formula	symmetry	method	mean interband ε2 from 800 to 2500 nm
Cu2AgIn	#225	r²SCAN	1.7
SrAg6Si2	#123	r²SCAN	26